Relaxed structures from a DFT study of these cases:
- interstitial C in Al5Mo (R-3c)
- the rearranged defect that began as C on Al's site in Al5Mo (R-3c)
- interstitial C next to a vacancy of Al in Al5Mo (R-3c)
- the rearranged defect that began as C on Mo's site in Al5Mo (R-3c)

They can include metastable forms and reference structures, such as a clean host or a free molecule. Learned potentials proposed many of the starting structures, and made any amorphous part.

A periodic cell (Al160CMo32), relaxed in r2SCAN:
193
Lattice="-9.8072 5.6622 8.7385 9.8072 5.6622 8.7385 0 11.3244 -8.7385" pbc="T T T"
Mo 0 11.324 -8.709
Al -0.843 9.962 -6.507
Al 1.601 11.275 -6.507
Al -0.758 12.736 -6.507
Al -0.002 8.49 -4.423
Al -2.454 12.743 -4.423
Al 2.456 12.74 -4.423
Al 0 11.324 -4.158
Al 0.758 7.019 -2.172
Al -1.605 8.545 -2.185
Al 0.952 9.675 -2.185
Al -1.905 11.324 -2.185
C 0 11.324 -2.185
Al 3.21 11.324 -2.185
Al -4.108 12.82 -2.172
Al 0.952 12.974 -2.185
Al -1.605 14.104 -2.185
Al 3.349 14.134 -2.172
Al 0 11.324 -0.211
Al -0.005 2.823 -0.053
Al -2.454 7.063 -0.061
Al 2.457 7.068 -0.065
Al -4.914 11.325 -0.065
Al 4.917 11.33 -0.061
Al -7.36 15.579 -0.053
Al -2.464 15.58 -0.061
Al 2.457 15.58 -0.065
Al 7.365 15.571 -0.053
Mo 0.003 8.403 0.04
Mo -2.531 12.783 0.04
Mo 2.529 12.787 0.04
Al -0.002 5.642 0.067
Al -2.454 9.905 0.054
Al 2.456 9.909 0.054
Al -4.92 14.167 0.067
Al -0.002 14.159 0.054
Al 4.922 14.164 0.067
Al -0.758 9.913 2.138
Al 1.601 11.374 2.138
Al -0.843 12.686 2.138
Al -3.288 2.876 2.194
Al 1.615 2.881 2.186
Al -0.85 4.216 2.182
Al 4.064 4.205 2.187
Al -3.231 5.662 2.185
Al 1.676 5.662 2.185
Al -0.85 7.109 2.188
Al 4.064 7.12 2.182
Al -3.288 8.449 2.175
Al 1.615 8.443 2.184
Al -5.673 9.907 2.182
Al 4.135 9.914 2.175
Al -8.198 11.365 2.187
Al -3.303 11.366 2.184
Al 6.519 11.357 2.185
Al -5.741 12.704 2.185
Al 4.076 12.696 2.188
Al 8.961 12.701 2.194
Al -8.119 14.147 2.186
Al 6.582 14.142 2.182
Al -3.226 14.169 2.188
Al 1.688 14.164 2.184
Al -5.731 15.615 2.182
Al -0.846 15.61 2.175
Al 4.066 15.607 2.185
Al 1.609 16.946 2.182
Al 6.504 16.945 2.186
Al -3.288 16.954 2.185
Al -5.673 18.397 2.194
Mo 0.002 2.921 4.329
Al -4.908 5.663 4.309
Al -0.002 5.683 4.302
Al 4.908 5.666 4.308
Al -7.354 9.903 4.308
Al -2.444 9.906 4.292
Al 2.451 9.917 4.292
Al 7.357 9.905 4.309
Mo 0 11.324 4.339
Al -4.885 14.147 4.302
Al 4.887 14.144 4.302
Al -0.006 14.151 4.292
Mo -7.279 15.524 4.329
Mo 7.276 15.528 4.329
Al -2.449 18.405 4.309
Al 2.446 18.403 4.308
Al -2.454 4.261 4.431
Al 2.457 4.256 4.435
Mo -2.462 7.086 4.369
Mo 2.46 7.088 4.369
Al -4.904 8.492 4.428
Al -0.005 8.501 4.422
Al 4.905 8.493 4.428
Mo -4.898 11.312 4.369
Mo 4.902 11.312 4.369
Al -7.35 12.731 4.435
Al -2.443 12.74 4.422
Al 2.447 12.732 4.422
Al 7.344 12.731 4.431
Mo -2.44 15.576 4.369
Mo 2.439 15.573 4.369
Al -4.89 16.981 4.431
Al 0 16.988 4.428
Al 4.893 16.986 4.435
Al 0.758 4.305 6.541
Al -1.613 5.709 6.55
Al 0.843 9.956 6.543
Al -1.607 11.279 6.543
Al 0.764 12.739 6.543
Al 5.67 12.736 6.55
Al -6.458 14.177 6.541
Al -4.057 15.529 6.55
Al 5.7 15.491 6.541
Al -4.137 4.251 6.558
Al 5.692 4.262 6.555
Al -6.514 5.706 6.556
Al 3.301 5.717 6.554
Al 8.2 5.708 6.565
Al -8.964 7.031 6.565
Al -4.063 7.038 6.554
Al 5.753 7.043 6.557
Al 0.845 7.061 6.553
Al -6.584 8.483 6.557
Al -1.684 8.495 6.552
Al 3.223 8.503 6.551
Al 8.123 8.492 6.556
Al -8.963 9.926 6.555
Al -4.055 9.944 6.551
Al 5.744 9.949 6.554
Al -6.506 11.269 6.554
Al 3.293 11.281 6.552
Al 8.194 11.278 6.558
Al -4.115 12.725 6.553
Al -1.608 14.198 6.552
Al 3.27 14.188 6.553
Al 0.832 15.526 6.551
Al -1.681 16.987 6.554
Al 3.205 16.987 6.554
Al -4.057 18.444 6.558
Al 0.832 18.447 6.557
Al -1.608 19.775 6.556
Al 3.27 19.786 6.555
Al 0.764 21.234 6.565
Mo -4.905 5.675 8.738
Mo 0 5.672 8.737
Mo 4.909 5.674 8.739
Al -4.903 8.493 8.68
Al -0.001 8.499 8.679
Al 4.903 8.494 8.68
Mo -7.348 9.898 8.739
Mo -2.446 9.912 8.735
Mo 2.446 9.912 8.735
Mo 7.345 9.901 8.738
Al -2.446 12.738 8.679
Al 2.447 12.736 8.679
Mo 0 14.149 8.735
Mo -4.895 14.151 8.737
Mo 4.895 14.15 8.737
Al 0 16.986 8.68
Mo -2.44 18.397 8.738
Mo 2.439 18.401 8.739
Al -7.356 7.07 8.816
Al -2.45 7.082 8.799
Al 2.454 7.083 8.8
Al 7.363 7.081 8.816
Al -4.9 11.32 8.8
Al 0 11.324 8.794
Al 4.899 11.324 8.799
Al -2.449 15.568 8.799
Al 2.446 15.57 8.8
Al -0.006 19.823 8.816
Al -0.766 7.081 10.924
Al 4.134 7.079 10.926
Al -3.292 8.539 10.922
Al 1.609 8.538 10.923
Al -0.841 9.868 10.923
Al 4.058 9.866 10.922
Al -3.217 11.324 10.923
Al 1.682 11.324 10.923
Al -0.841 12.781 10.923
Al 4.058 12.783 10.924
Al -3.292 14.11 10.924
Al 1.609 14.11 10.923
Al -0.766 15.568 10.922
Mo -4.895 8.498 13.109
Mo 0 8.5 13.111
Mo 4.895 8.499 13.109
Al 0 11.324 13.053
Mo -2.446 12.737 13.111
Mo 2.446 12.737 13.111
Mo 0 16.977 13.109
Al -2.446 9.911 13.167
Al 2.447 9.913 13.167
Al -0.001 14.15 13.167

A periodic cell (Al160CMo32), relaxed in r2SCAN:
193
Lattice="-9.8072 5.6622 8.7385 9.8072 5.6622 8.7385 0 11.3244 -8.7385" pbc="T T T"
Al -0.813 9.953 -6.559
Al 2.412 12.776 -4.453
Al 0.004 8.457 -4.449
Mo -2.426 9.919 -4.362
Al -0.109 11.383 -4.37
Al -2.471 12.77 -4.422
Mo 4.861 14.122 -4.355
C 1.544 11.34 -3.279
Al -1.603 5.622 -2.186
Al 0.786 7.073 -2.19
Al -1.608 8.544 -2.177
Al 0.85 9.817 -2.173
Al -4.054 9.869 -2.183
Al -4.063 12.795 -2.178
Al 5.739 12.77 -2.171
Al -1.59 14.099 -2.178
Al 0.762 15.559 -2.177
Al 5.666 15.563 -2.181
Al -1.717 11.342 -2.148
Al 3.188 11.321 -2.133
Al 0.836 12.769 -2.145
Al 3.291 14.136 -2.144
Al -0.001 2.84 -0.078
Al -2.449 7.08 -0.059
Al 2.463 7.075 -0.054
Al -4.906 11.329 -0.059
Al -7.355 15.565 -0.084
Al -2.456 15.578 -0.061
Al 7.359 15.574 -0.061
Mo -4.899 8.495 -0.002
Mo 0.003 8.493 -0.004
Al -0.005 11.346 -0.044
Al 4.92 11.326 -0.041
Mo -2.483 12.765 0.024
Mo 2.466 12.77 0.047
Al 2.451 15.582 -0.042
Al 0.007 5.668 0.057
Al -2.457 9.915 0.07
Al 2.461 9.912 0.05
Al -4.904 14.153 0.055
Al -0.005 14.165 0.077
Al 4.913 14.158 0.077
Al -8.203 16.943 2.133
Al -0.768 1.436 2.163
Al -3.289 2.883 2.181
Al 1.597 2.892 2.163
Al -0.851 4.228 2.175
Al 4.048 4.189 2.19
Al -3.221 5.67 2.182
Al 1.68 5.664 2.187
Al -5.745 7.123 2.183
Al -0.837 7.129 2.182
Al 4.064 7.117 2.191
Al 6.518 8.449 2.191
Al -3.292 8.454 2.187
Al 1.616 8.455 2.182
Al -5.668 9.909 2.182
Al -0.764 9.916 2.184
Al 4.139 9.912 2.189
Al -3.298 11.373 2.191
Al 1.612 11.371 2.192
Al 6.518 11.37 2.187
Al -5.748 12.71 2.186
Al -0.84 12.696 2.186
Al 4.07 12.702 2.198
Al -8.121 14.133 2.155
Al -3.218 14.159 2.187
Al 1.685 14.163 2.201
Al 6.605 14.163 2.193
Al -5.729 15.598 2.163
Al -0.851 15.616 2.189
Al 4.064 15.617 2.188
Al -3.296 16.946 2.183
Al 1.605 16.949 2.191
Al 6.526 16.949 2.187
Al -5.69 18.379 2.185
Mo -0.031 2.89 4.338
Al -4.903 5.664 4.307
Al -0.002 5.673 4.313
Al 4.893 5.652 4.311
Al -7.349 9.905 4.306
Al -2.448 9.909 4.311
Al 2.455 9.91 4.308
Al 7.359 9.911 4.307
Al -4.89 14.14 4.312
Al -0.003 14.156 4.313
Al 4.912 14.162 4.312
Mo -7.314 15.492 4.296
Al -2.464 18.396 4.316
Al 2.451 18.403 4.306
Mo -4.906 2.836 4.367
Al 2.434 4.248 4.437
Al -2.456 4.259 4.435
Mo -2.451 7.082 4.369
Mo 2.453 7.081 4.372
Mo 7.353 7.073 4.369
Al -4.9 8.493 4.429
Al 0.002 8.497 4.428
Al 4.905 8.492 4.433
Mo -9.799 11.324 4.367
Mo -4.894 11.312 4.37
Mo 0.002 11.326 4.374
Mo 4.911 11.327 4.374
Al -7.339 12.723 4.419
Al -2.447 12.737 4.434
Al 2.455 12.743 4.434
Al 7.364 12.741 4.432
Mo -2.455 15.57 4.375
Mo 2.455 15.577 4.375
Al -4.891 16.966 4.43
Al -0.006 16.986 4.434
Al 4.907 16.991 4.433
Al -6.511 5.706 6.546
Al 8.192 5.704 6.547
Al -6.583 8.494 6.549
Al 8.12 8.492 6.548
Al -8.959 9.954 6.545
Al 0.837 18.444 6.55
Al 3.294 19.772 6.546
Al -4.133 4.248 6.557
Al -1.608 5.701 6.556
Al 3.288 5.701 6.56
Al -4.06 7.036 6.555
Al 0.841 7.034 6.556
Al 5.74 7.027 6.551
Al -1.681 8.492 6.556
Al 3.219 8.493 6.555
Al -4.057 9.946 6.558
Al 0.844 9.951 6.555
Al 5.749 9.954 6.553
Al -6.505 11.279 6.553
Al -1.609 11.279 6.558
Al 3.296 11.281 6.554
Al -4.129 12.736 6.559
Al 0.766 12.738 6.557
Al 5.676 12.742 6.555
Al -6.492 14.189 6.563
Al -1.614 14.199 6.56
Al 3.298 14.198 6.554
Al -4.075 15.531 6.566
Al 0.842 15.525 6.554
Al -1.689 16.984 6.558
Al 3.221 16.985 6.553
Al -1.618 19.769 6.553
Mo -4.909 5.665 8.733
Mo -0.003 5.674 8.746
Mo 4.909 5.667 8.744
Al -4.907 8.49 8.683
Al -0.003 8.493 8.68
Al 4.904 8.495 8.677
Mo -7.355 9.915 8.73
Mo -2.453 9.905 8.744
Mo 2.453 9.909 8.739
Mo 7.355 9.913 8.733
Al -2.451 12.736 8.683
Al 2.453 12.74 8.678
Mo 0.001 14.153 8.74
Al 0.003 16.982 8.675
Mo -2.439 18.408 8.745
Mo 2.448 18.395 8.727
Al -7.36 7.084 8.787
Al -2.457 7.08 8.8
Al 2.452 7.08 8.802
Al 7.35 7.08 8.793
Al -4.904 11.318 8.804
Al 0 11.32 8.799
Al 4.905 11.326 8.798
Mo -4.886 14.146 8.76
Al -2.448 15.57 8.804
Al 2.455 15.568 8.796
Al -0.005 19.818 8.787
Al -0.777 7.079 10.927
Al 4.141 7.08 10.924
Al -3.315 8.531 10.932
Al 1.605 8.538 10.923
Al -0.852 9.862 10.925
Al 4.059 9.867 10.922
Al -3.225 11.324 10.926
Al 1.684 11.325 10.921
Al -0.842 12.779 10.924
Al 1.61 14.11 10.921
Al -0.764 15.57 10.922
Al 1.616 17.017 10.916
Al -0.84 18.348 10.913
Al -0.005 11.321 13.043
Mo -0.008 8.492 13.107
Mo 2.452 12.739 13.105
Al -2.462 9.901 13.17
Al 2.45 9.91 13.163
Al 0 14.154 13.164
Al 0.761 9.908 15.281
Al 0.841 12.697 15.282
Mo -0.007 11.328 17.452

A periodic cell (Al159CMo32), relaxed in r2SCAN:
192
Lattice="-9.8072 5.6622 8.7385 9.8072 5.6622 8.7385 0 11.3244 -8.7385" pbc="T T T"
Al -0.878 10.005 -6.506
Al 0.07 8.533 -4.452
Mo 0.005 5.677 -4.376
Al -2.441 12.75 -4.422
Al 2.442 12.725 -4.449
Mo -2.47 9.945 -4.323
Mo 2.475 9.957 -4.298
Al 0.013 11.317 -4.289
Al 0.842 4.3 -2.191
Al -1.608 5.626 -2.189
Al 0.772 7.092 -2.185
Al -1.588 8.546 -2.195
Al 3.298 8.54 -2.171
Al -4.061 9.869 -2.175
Al 0.837 9.871 -2.169
Al -1.681 11.337 -2.169
Al 3.219 11.333 -2.173
Al -4.068 12.779 -2.185
Al 0.851 12.783 -2.179
Al -1.606 14.118 -2.18
Al 3.305 14.111 -2.186
Al 5.703 15.551 -2.178
Al 0.013 2.84 -0.06
Al -2.451 7.087 -0.069
Al 2.451 7.077 -0.06
Al -4.908 11.33 -0.064
Al 0.002 11.33 -0.056
Al 4.898 11.314 -0.056
Al -2.459 15.568 -0.063
Al 2.471 15.561 -0.059
Al 7.448 15.562 -0.072
Mo -2.448 4.252 0
Mo -0.001 8.497 0.011
Mo 4.901 8.483 0.006
Mo -2.447 12.749 0.002
Mo 2.461 12.743 0.009
Al -7.318 15.54 -0.042
Mo -4.9 16.983 -0.001
Mo 4.95 16.956 0.012
Al 0.002 5.669 0.057
Al -2.456 9.915 0.065
Al 2.45 9.907 0.072
Al -4.912 14.143 0.063
Al 4.922 14.141 0.074
Al 0.004 14.158 0.066
C 8.39 14.151 1.141
Al -0.739 1.418 2.187
Al -3.28 2.868 2.184
Al 1.621 2.851 2.183
Al -0.831 4.204 2.182
Al -3.217 5.664 2.183
Al 1.684 5.651 2.187
Al -5.746 7.131 2.183
Al -0.845 7.12 2.184
Al 4.06 7.111 2.189
Al 1.607 8.445 2.192
Al 6.514 8.448 2.185
Al -3.3 8.458 2.184
Al -5.686 9.932 2.179
Al -0.773 9.911 2.188
Al 4.129 9.903 2.192
Al -3.326 11.388 2.177
Al 1.611 11.368 2.191
Al 6.484 11.357 2.197
Al -8.216 11.546 2.161
Al 8.915 12.579 2.215
Al -0.852 12.696 2.187
Al 4.072 12.703 2.2
Al -5.842 12.761 2.171
Al 6.66 14.147 2.228
Al -3.247 14.154 2.184
Al 1.684 14.152 2.187
Al -5.831 15.564 2.199
Al -0.85 15.612 2.179
Al 4.069 15.599 2.194
Al -8.23 16.766 2.187
Al -3.326 16.923 2.185
Al 1.615 16.934 2.178
Al 6.509 16.963 2.219
Al -5.687 18.384 2.19
Al 4.143 18.396 2.181
Al -4.905 5.666 4.304
Al 0.004 5.661 4.308
Al 4.912 5.654 4.313
Al -2.46 9.918 4.301
Al 2.452 9.904 4.313
Al 7.356 9.909 4.311
Al -7.366 9.96 4.275
Al -4.922 14.166 4.305
Al -0.005 14.15 4.303
Al 4.898 14.156 4.315
Al -2.455 18.393 4.288
Al 2.45 18.4 4.291
Mo -4.901 2.837 4.363
Mo 0.007 2.844 4.378
Al -2.45 4.25 4.431
Al 2.459 4.239 4.43
Mo -7.353 7.081 4.363
Mo -2.452 7.079 4.369
Mo 2.456 7.072 4.375
Al -4.913 8.503 4.427
Al -0.004 8.491 4.432
Al 4.91 8.485 4.436
Mo -4.903 11.332 4.364
Mo -0.001 11.322 4.37
Mo 4.889 11.312 4.389
Al -2.463 12.742 4.426
Al 2.449 12.739 4.436
Al -7.381 12.829 4.382
Al 7.362 12.752 4.427
Mo -2.448 15.565 4.362
Mo 2.441 15.57 4.367
Al -4.912 16.98 4.428
Al 0.005 16.983 4.421
Al 4.903 16.989 4.441
Al -8.952 7.054 6.544
Al -6.591 8.509 6.544
Al -6.533 11.308 6.527
Al -1.614 14.189 6.546
Al 0.846 15.523 6.542
Al -1.68 16.968 6.533
Al 3.216 16.979 6.536
Al -4.065 18.43 6.537
Al 0.817 18.438 6.543
Al -1.577 19.771 6.529
Al 3.292 19.774 6.527
Al -4.138 4.246 6.552
Al 0.78 4.249 6.558
Al -6.529 5.704 6.562
Al -1.607 5.705 6.555
Al 3.321 5.695 6.558
Al -4.068 7.034 6.551
Al 0.853 7.032 6.555
Al 5.766 7.019 6.558
Al -1.691 8.495 6.551
Al 3.228 8.492 6.555
Al 8.134 8.492 6.555
Al 0.843 9.948 6.553
Al -4.073 9.958 6.551
Al 5.751 9.95 6.558
Al -1.612 11.281 6.551
Al 3.294 11.281 6.561
Al -4.14 12.745 6.55
Al 0.764 12.738 6.551
Al 5.677 12.746 6.551
Al 3.294 14.197 6.552
Al -4.064 15.539 6.554
Mo 2.48 18.361 8.649
Mo -9.767 5.718 8.705
Mo 0.008 5.661 8.737
Al -4.914 8.488 8.673
Al 0 8.488 8.67
Al 4.921 8.484 8.674
Mo -7.353 9.918 8.73
Mo -2.454 9.907 8.735
Mo 2.456 9.903 8.737
Al -2.457 12.736 8.673
Al 2.451 12.749 8.674
Mo -0.004 14.152 8.729
Mo 4.903 14.152 8.737
Al 0.014 16.963 8.654
Mo -2.48 18.336 8.683
Al -7.354 7.058 8.824
Al -2.456 7.07 8.8
Al 2.465 7.068 8.799
Al 7.384 7.067 8.807
Al -4.911 11.323 8.796
Al 0.001 11.322 8.795
Al 4.906 11.326 8.802
Al -2.458 15.558 8.795
Al 2.445 15.586 8.808
Al 0.253 19.832 8.85
Al -0.768 7.073 10.913
Al -3.303 8.528 10.916
Al 1.614 8.537 10.912
Al -5.745 9.86 10.922
Al -0.843 9.865 10.914
Al 4.069 9.861 10.916
Al -3.222 11.322 10.92
Al 1.69 11.333 10.914
Al -0.836 12.781 10.915
Al 1.616 14.138 10.919
Al -0.761 15.552 10.917
Al 0.005 11.328 13.033
Mo -4.894 8.496 13.108
Mo 0.009 8.496 13.083
Mo -2.445 12.744 13.098
Al -2.442 9.904 13.167
Al 2.456 9.915 13.162
Al 0.007 14.162 13.166
Al 0.772 9.912 15.287
Al -1.597 11.375 15.278

A periodic cell (Al159CMo32), relaxed in r2SCAN:
192
Lattice="-9.8072 5.6622 8.7385 9.8072 5.6622 8.7385 0 11.3244 -8.7385" pbc="T T T"
Al -0.001 8.492 -4.474
Al -2.458 12.736 -4.424
Al 2.438 12.731 -4.44
Mo -4.889 14.148 -4.372
Mo 4.878 14.139 -4.39
Mo -2.459 9.908 -4.344
Al -0.014 11.305 -4.318
Al -1.607 5.622 -2.188
Al 0.772 7.082 -2.197
Al -1.609 8.533 -2.188
Al -4.062 9.865 -2.18
Al 0.84 9.866 -2.195
Al -1.684 11.322 -2.18
Al 3.219 11.32 -2.194
Al -4.069 12.778 -2.181
Al 0.834 12.774 -2.19
Al -1.616 14.11 -2.184
Al 3.276 14.097 -2.201
Al 0.765 15.569 -2.184
Al 5.631 15.554 -2.208
Al 0.003 2.862 -0.063
Al -2.451 7.08 -0.063
Al 2.451 7.079 -0.068
Al -4.907 11.327 -0.062
Al 0 11.321 -0.063
Al 4.895 11.313 -0.065
Al -7.366 15.543 -0.076
Al -2.455 15.569 -0.062
Al 2.453 15.567 -0.064
Mo 0.008 0.097 0.03
Mo -2.451 4.254 0
Mo -4.9 8.487 0
Mo 0 8.493 -0.005
Mo 4.898 8.486 -0.001
Mo -7.279 12.7 -0.019
Mo -2.446 12.74 0.002
Mo 2.441 12.735 -0.001
Mo 7.244 12.662 0.014
Al 7.233 15.478 0.011
Mo 0.002 16.983 0
Mo 4.918 16.979 -0.006
Al 0.004 5.669 0.058
Al -2.455 9.909 0.062
Al 2.451 9.908 0.057
Al 4.866 14.121 0.056
Al -4.901 14.15 0.06
Al -0.001 14.153 0.063
Al -8.211 14.183 2.057
Al 8.961 15.55 2.133
Al -0.775 1.427 2.205
Al -3.295 2.889 2.198
Al 1.598 2.852 2.173
Al -0.843 4.216 2.189
Al -3.22 5.667 2.187
Al 1.683 5.659 2.183
Al -5.746 7.126 2.182
Al -0.843 7.123 2.184
Al 4.061 7.115 2.184
Al 1.611 8.448 2.181
Al -3.296 8.454 2.186
Al -5.68 9.918 2.177
Al -0.769 9.909 2.184
Al 4.132 9.901 2.185
Al 6.514 11.347 2.195
Al -3.298 11.371 2.184
Al 1.608 11.365 2.186
Al -5.755 12.714 2.186
Al -0.841 12.697 2.188
Al 4.068 12.689 2.189
Al 6.603 14.125 2.2
Al -3.222 14.155 2.187
Al 1.689 14.153 2.185
Al -5.769 15.597 2.176
Al -0.842 15.614 2.186
Al 4.079 15.608 2.185
Al -8.205 16.926 2.179
Al -3.307 16.941 2.188
Al 1.614 16.94 2.188
Al 6.56 16.929 2.18
Al -5.678 18.391 2.183
Al -0.767 18.396 2.185
Al 4.156 18.392 2.182
Al -4.904 5.663 4.307
Al 0 5.665 4.311
Al 4.897 5.654 4.301
Al -7.357 9.927 4.292
Al -2.452 9.913 4.309
Al 2.451 9.908 4.309
Al 7.365 9.903 4.301
Al 4.906 14.149 4.309
Al -4.905 14.161 4.303
Al 0.004 14.159 4.31
Al -2.452 18.402 4.308
Al 2.463 18.395 4.299
Mo -0.007 2.837 4.374
Al 2.445 4.239 4.425
Al -2.451 4.25 4.435
Mo -7.341 7.089 4.356
Mo -2.45 7.082 4.371
Mo 2.45 7.077 4.37
Mo 7.351 7.079 4.37
Al -4.904 8.5 4.427
Al 0 8.495 4.433
Al 4.903 8.493 4.426
Mo -4.902 11.329 4.365
Mo 0.001 11.322 4.372
Mo 4.901 11.317 4.375
Al -2.45 12.742 4.433
Al 2.453 12.737 4.432
Al 7.382 12.737 4.419
Al -7.373 12.767 4.401
Mo -7.361 15.566 4.361
Mo -2.449 15.564 4.368
Mo 2.458 15.561 4.366
Al -4.912 16.978 4.43
Al 0.008 16.989 4.439
Al 4.919 16.98 4.429
Mo 0.017 19.795 4.357
Al 8.154 5.744 6.545
Al -8.949 7.041 6.542
Al 5.73 7.033 6.545
Al -6.585 8.502 6.545
Al -8.959 9.957 6.544
Al -6.515 11.296 6.54
Al 5.681 12.74 6.549
Al -6.513 14.197 6.544
Al 3.238 16.973 6.544
Al -4.057 18.458 6.539
Al 3.295 19.768 6.55
Al -4.142 4.245 6.553
Al -6.533 5.694 6.55
Al -1.613 5.707 6.557
Al 3.292 5.701 6.551
Al -4.07 7.032 6.55
Al 0.841 7.036 6.557
Al -1.687 8.494 6.556
Al 3.219 8.493 6.553
Al 8.134 8.493 6.556
Al 5.752 9.949 6.55
Al -4.063 9.955 6.553
Al 0.84 9.955 6.56
Al -1.609 11.284 6.558
Al 3.298 11.281 6.558
Al -4.134 12.747 6.551
Al 0.766 12.745 6.557
Al -1.609 14.207 6.556
Al 3.296 14.195 6.554
Al -4.058 15.542 6.555
Al 0.845 15.541 6.563
Al -1.69 17.002 6.559
Al 0.862 18.44 6.569
Al -1.569 19.782 6.612
Al 0.72 21.182 6.591
C -0.911 21.235 7.726
Mo -4.909 5.659 8.736
Al -4.902 8.494 8.674
Al 0.001 8.493 8.683
Al 4.903 8.5 8.678
Mo -7.349 9.922 8.733
Mo -2.45 9.907 8.74
Mo 2.455 9.906 8.741
Al -2.451 12.742 8.681
Al 2.451 12.744 8.678
Mo -0.001 14.163 8.738
Al -0.004 17.082 8.658
Al -7.343 7.083 8.795
Al -2.455 7.075 8.803
Al 2.457 7.073 8.802
Al 7.344 7.127 8.82
Al -4.902 11.325 8.799
Al 0 11.33 8.809
Al 4.905 11.324 8.803
Al -2.456 15.568 8.798
Al 2.446 15.579 8.798
Al -0.808 18.421 10.819
Al -3.296 8.536 10.925
Al 1.616 8.532 10.926
Al -5.753 9.859 10.916
Al -0.84 9.867 10.932
Al 4.055 9.867 10.934
Al -3.215 11.317 10.93
Al 1.681 11.325 10.932
Al -0.834 12.789 10.935
Al -3.29 14.108 10.924
Al 1.61 14.127 10.919
Al -0.766 15.611 10.903
Al 1.599 17.063 10.899
Al 0.01 11.311 13.081
Mo -0.002 16.991 13.1
Al -2.45 9.875 13.183
Al 2.449 9.91 13.179
Al 0.004 14.165 13.161
